DFT results

- OH-terminated amorphous SiO2 (4.1 OH nm⁻²), reaction [C6H4N3]* + HfCp(NMe2)3 → NMe2* + [C6H4N3]Hf(C5H5)(NMe2)2 (HfCp(NMe2)3 = (cyclopentadienyl)tris(dimethylamido)hafnium) at a full inhibitor layer of benzotriazole (bound by benzotriazole + OH* → C6H4N3* + H2O; 2.1 per nm²), 1.45 nm² periodic slab model: optB88-vdW//r²SCAN+rVV10 (remark: not checked against measurements; one patch of a glass that a learned potential made; the slab has a lower form) reaction energy to the adsorbed products, relative to the separated reactants -1.65 eV
- NH2/NH-terminated amorphous Si3N4 (4.3 NH2/nm², 4.3 NH/nm²), reaction N-H* + Mo(NMe2)4 → N-Mo(NMe2)3* + HNMe2 (Mo(NMe2)4 = tetrakis(dimethylamido)molybdenum), 1.16 nm² periodic slab model: ωB97M-V//r²SCAN+rVV10 (remark: not checked against measurements; a structure isn't fully relaxed; its edge-sharing tetrahedra may be unusually reactive; one patch of a glass that a learned potential made; the gaseous product is hardly bound there; the slab has a lower form) reaction energy to the adsorbed products, relative to the separated reactants -0.53 eV
- OH-terminated amorphous Al2O3 (7.2 OH nm⁻²), reaction O-H* + BCl3 → O-BCl2* + HCl, 1.11 nm² periodic slab model: rev-vdW-DF2//r²SCAN+rVV10 (remark: not checked against measurements; one patch of a glass that a learned potential made; other bonds change too; the slab has a lower form) reaction energy to the adsorbed products, relative to the separated reactants -1.50 eV, reaction energy from the separated reactants to the separated products -1.03 eV, desorption energy of the gaseous by-product 0.47 eV
- CH3I(ads) → CH3(ads) + I(ads) on CoAl(110) with mixed Al/Co termination: rev-vdW-DF2 (remark: not checked against measurements) reaction energy relative to isolated adsorbed species, without coadsorbate interactions -1.65 eV
- BSG dielectric containing four boron atoms per 15 silicon atoms (represented by Si30B8O72), reaction B-O + HF → B-F + H-O of one molecule with one B-O bond, attack on B in one BO3 unit, breaking a representative 1.36 Å bond to the O that bridges 1 B and 1 Si at 143°: PBE0-D3(BJ) on r²SCAN+rVV10 geometries (remark: the same calculation in r2SCAN+rVV10 missed its lab check on reaction energies; the glass is a bond-switching model) ΔE_r with respect to the isolated gas molecule and the empty glass host (exothermic if < 0) -0.15 eV
- Cl atom transfer from adsorbed CH3Cl to the Al-terminated RuAl(100) surface, leaving CH3*: RPBE//rev-vdW-DF2 (remark: not checked against measurements) reaction energy relative to isolated adsorbed species, without coadsorbate interactions -2.35 eV
- Cl atom transfer from adsorbed SiCl2F2 to the Si-terminated TaSi2(10-12) surface, leaving SiClF2*: RPBE//rev-vdW-DF2 (remark: not checked against measurements) reaction energy relative to isolated adsorbed species, without coadsorbate interactions -0.51 eV
- OH-terminated amorphous Ta2O5 (4.7 OH nm⁻²), reaction C5H13O3Si* + H* → C5H14O3Si at a full inhibitor layer of trimethoxy(propyl)silane (bound by Si(nPr)(OMe)3 + H* → SiC5H13O2* + CH4O; 1.6 per nm²), 1.27 nm² periodic slab model: ωB97M-V//r²SCAN+rVV10 (remark: r2SCAN+rVV10 missed its lab check on layers' densities and losses; one patch of a glass that a learned potential made; other bonds change too; the slab has a lower form) reaction energy to the adsorbed products 0.51 eV, reaction energy ΔE, products fully separated 2.52 eV, desorption energy of the gaseous by-product 2.02 eV
- CCHCHCCCHO* → CCHCHCCCO* + H* on Ir(211): r²SCAN+rVV10//rev-vdW-DF2 (remark: not checked against measurements) reaction energy relative to isolated adsorbed species, without coadsorbate interactions -0.23 eV
- reaction TiCpCl3* → TiCpCl2* + Cl* on Si-terminated C54-TiSi2(111): rev-vdW-DF2 (remark: this method puts whole depositions too far uphill) reaction energy relative to isolated adsorbed species, without coadsorbate interactions -0.30 eV
- bare Ru(0001), reaction Ru(EtCp)2 → C14H17Ru* + H* (by C-H scission; Ru(EtCp)2 = bis(ethylcyclopentadienyl)ruthenium) at a full inhibitor layer of chlorotrimethylsilane (bound by SiMe3Cl → SiC3H8Cl* + ½ H2; 1.9 per nm²), 1.57 nm² cell: optB88-vdW//r²SCAN+rVV10 (remark: not checked against measurements; other bonds change too; the inhibitors move aside, over an unknown barrier) reaction energy to the adsorbed products, relative to the separated reactants -1.59 eV
- splitting of Co(CO)(NO)* into co-products Co(CO)* and NO* on the (0001) face of cobalt: rev-vdW-DF2 (remark: this method puts whole depositions too far uphill; a ligand is bound by another atom than usual) reaction energy relative to isolated adsorbed species, without coadsorbate interactions 0.23 eV
- cyclo[C(C)CHCHCHCH]* + O* → cyclo[C(C)CCHCHCH]* + OH* on Rh(211): r²SCAN+rVV10//rev-vdW-DF2 (remark: not checked against measurements; the slab's lower magnetic state isn't used) reaction energy relative to isolated adsorbed species, without coadsorbate interactions -0.06 eV
- the reaction CH2NH* → CH2* + NH* on Ni(111): optB88-vdW//rev-vdW-DF2 (remark: not checked against measurements) reaction energy relative to isolated adsorbed species, without coadsorbate interactions -0.47 eV
- TiNBr* → TiN* + Br* on the N/Ti-terminated TiN(100) surface: optB88-vdW//rev-vdW-DF2 (remark: this method puts whole depositions too far uphill) reaction energy relative to isolated adsorbed species, without coadsorbate interactions 1.01 eV
- CHOH(ads) → COH(ads) + H(ads) on NiAl(110) with mixed Al/Ni termination: RPBE//rev-vdW-DF2 (remark: not checked against measurements) reaction energy relative to isolated adsorbed species, without coadsorbate interactions -0.10 eV